{"formula": "Be2Sn2AsP3", "sg": "No. 5", "xc": "DFT-r2SCAN", "46 component of the elastic stiffness tensor in Voigt notation [GPa]": -1.2}
{"formula": "Cs2CdCr4O14·2H2O", "sg": "No. 2", "xc": "DFT-r2SCAN", "24 component of the elastic stiffness tensor in Voigt notation [GPa]": -0.2, "25 component of the elastic stiffness tensor in Voigt notation [GPa]": 0.7, "26 component of the elastic stiffness tensor in Voigt notation [GPa]": -0.5, "34 component of the elastic stiffness tensor in Voigt notation [GPa]": 4.2, "35 component of the elastic stiffness tensor in Voigt notation [GPa]": -2.0, "36 component of the elastic stiffness tensor in Voigt notation [GPa]": 0.1}
{"formula": "Ba4Bi2O9", "sg": "P-1", "xc": "DFT-r2SCAN", "45 component of the elastic stiffness tensor in Voigt notation [GPa]": 0.8, "46 component of the elastic stiffness tensor in Voigt notation [GPa]": -1.3, "56 component of the elastic stiffness tensor in Voigt notation [GPa]": 2.1}
{"formula": "Sc2MgPd3", "sg": "P4/mmm", "xc": "DFT-r2SCAN", "11 component of the elastic stiffness tensor in Voigt notation [GPa]": 148, "12 component of the elastic stiffness tensor in Voigt notation [GPa]": 96.4, "13 component of the elastic stiffness tensor in Voigt notation [GPa]": 91.7, "33 component of the elastic stiffness tensor in Voigt notation [GPa]": 150, "44 component of the elastic stiffness tensor in Voigt notation [GPa]": 45.4, "66 component of the elastic stiffness tensor in Voigt notation [GPa]": 52.3}
{"formula": "BaAu2InSe4", "sg": "I222", "xc": "r²SCAN+rVV10", "44 component of the elastic stiffness tensor in Voigt notation [GPa]": 13.5, "55 component of the elastic stiffness tensor in Voigt notation [GPa]": 14.9, "66 component of the elastic stiffness tensor in Voigt notation [GPa]": 9.8}
{"formula": "Ba5Au2Sb", "sg": "I4/mcm", "xc": "DFT-r2SCAN", "11 component of the elastic stiffness tensor in Voigt notation [GPa]": 38.7, "12 component of the elastic stiffness tensor in Voigt notation [GPa]": 23.7, "13 component of the elastic stiffness tensor in Voigt notation [GPa]": 17.1, "33 component of the elastic stiffness tensor in Voigt notation [GPa]": 32.4, "44 component of the elastic stiffness tensor in Voigt notation [GPa]": 9.3, "66 component of the elastic stiffness tensor in Voigt notation [GPa]": 9.0}
{"formula": "WP5O15", "sg": "No. 11", "xc": "r²SCAN+U+rVV10", "46 component of the elastic stiffness tensor in Voigt notation [GPa]": -2.9}
{"formula": "CoAu2(CN)8·8H2O", "sg": "No. 2", "xc": "r²SCAN+rVV10", "45 component of the elastic stiffness tensor in Voigt notation [GPa]": -2.8, "46 component of the elastic stiffness tensor in Voigt notation [GPa]": -0.2, "56 component of the elastic stiffness tensor in Voigt notation [GPa]": -0.1}
{"formula": "SrSnO3", "sg": "P21/m", "xc": "DFT-r2SCAN", "46 component of the elastic stiffness tensor in Voigt notation [GPa]": 1.2}
{"formula": "KLiSi2O5", "sg": "P21", "xc": "DFT-r2SCAN", "11 component of the elastic stiffness tensor in Voigt notation [GPa]": 93.2, "12 component of the elastic stiffness tensor in Voigt notation [GPa]": 30.4, "13 component of the elastic stiffness tensor in Voigt notation [GPa]": 13.0, "22 component of the elastic stiffness tensor in Voigt notation [GPa]": 121, "23 component of the elastic stiffness tensor in Voigt notation [GPa]": 19.7, "33 component of the elastic stiffness tensor in Voigt notation [GPa]": 81.3}
{"formula": "Ba2GaAsN", "sg": "No. 11", "xc": "r²SCAN+rVV10", "46 component of the elastic stiffness tensor in Voigt notation [GPa]": -0.6}
{"formula": "SrBiO3", "sg": "No. 148", "xc": "DFT-r2SCAN", "11 component of the elastic stiffness tensor in Voigt notation [GPa]": 174, "12 component of the elastic stiffness tensor in Voigt notation [GPa]": 103, "13 component of the elastic stiffness tensor in Voigt notation [GPa]": 58.5, "33 component of the elastic stiffness tensor in Voigt notation [GPa]": 104, "44 component of the elastic stiffness tensor in Voigt notation [GPa]": 37.7, "14 component of the elastic stiffness tensor in Voigt notation [GPa]": 1.2}
{"formula": "Ta4MoC4", "sg": "No. 87", "xc": "DFT-r2SCAN", "16 component of the elastic stiffness tensor in Voigt notation [GPa]": 28.1}
{"formula": "La2MnRh3P4", "sg": "No. 115", "xc": "DFT-r2SCAN", "11 component of the elastic stiffness tensor in Voigt notation [GPa]": 222, "12 component of the elastic stiffness tensor in Voigt notation [GPa]": 89.4, "13 component of the elastic stiffness tensor in Voigt notation [GPa]": 98.0, "33 component of the elastic stiffness tensor in Voigt notation [GPa]": 206, "44 component of the elastic stiffness tensor in Voigt notation [GPa]": 77.6, "66 component of the elastic stiffness tensor in Voigt notation [GPa]": 46.9}
{"formula": "K2GeSe3", "sg": "No. 2", "xc": "r²SCAN+rVV10", "45 component of the elastic stiffness tensor in Voigt notation [GPa]": -0.2, "46 component of the elastic stiffness tensor in Voigt notation [GPa]": -0.1, "56 component of the elastic stiffness tensor in Voigt notation [GPa]": 0.1}
{"formula": "Ba2Ca3Al5Sn", "sg": "No. 187", "xc": "DFT-r2SCAN", "11 component of the elastic stiffness tensor in Voigt notation [GPa]": 77.5, "12 component of the elastic stiffness tensor in Voigt notation [GPa]": 27.2, "13 component of the elastic stiffness tensor in Voigt notation [GPa]": 20.9, "33 component of the elastic stiffness tensor in Voigt notation [GPa]": 63.0, "44 component of the elastic stiffness tensor in Voigt notation [GPa]": 28.7}